First-principles data

AgIn4 in I4/mmm, (110) surface, 7.0 Å film by hybrid DFT (HSE06) → calculated E<sub>gap</sub> 0.0 eV
La4GeSb, (001) film, about 9 Å thick (on the ordered crystal's own axes), with As for the outermost Sb by hybrid DFT (HSE06) → calculated E<sub>gap</sub> 0.0 eV
(100) Ca<sub>2</sub>ZrO<sub>4</sub> surface in #55, t<sub>film</sub> = 11.4 Å by HISS → calculated E<sub>gap</sub> 4.4 eV
MoNiAu2 in P4mm, (110) surface, 5.8 Å film by hybrid DFT (HSE06) → calculated E<sub>gap</sub> 0.0 eV